Computed values

Compound; Case; Method; Remark; Standard Gibbs energy difference (products − reactants) at 25 °C [kJ mol⁻¹]
the aqueous conversion of [Ni(P2O7)(H2O)4]²⁻ (octahedral, triplet, ligand bound by 2 phosphoryl O) to [Ni(P2O7)(H2O)5]²⁻ (octahedral, triplet, ligand bound by 1 phosphoryl O); "balanced by liquid water; ligand, in any protonation state: pyrophosphate"; ωB97M-V/SMD//B3LYP-D4 with no outer waters; not checked against measurements; 31.4
the aqueous conversion of [Bi(NH3)2(H2O)6]³⁺ (dodecahedral, singlet) to [Bi(NH3)2(H2O)4]³⁺ (pentagonal pyramidal, singlet); balanced by liquid water; r²SCAN-D4/SMD//B3LYP-D4 with no outer waters; not checked against measurements; 8.9